| crystal | space group | system | functional | result |
|---|---|---|---|---|
| (110)-oriented pyrite-type magnesium ditelluride surface | Pa-3 | 12.4 Å film | WC | calculated band-gap energy 1.0 eV |
| HgZn4SSe4 | R3m | As substituting for Se (site 1 of 4), 1 in 12 | DFT (LDA) | calculated energy gap between occupied and unoccupied states 0.000 eV |
| Ca2SnGeSe4 | P2/m | - | r2SCAN+rVV10 | calculated largest energy gap near the Fermi level 1.200 eV; calculated energy gap between occupied and unoccupied states 1.200 eV |
| (100)-oriented BaMgBiF surface | P4/nmm | 13.9 Å film | DFT (LDA) | E_vac − E_VBM 3.5 eV |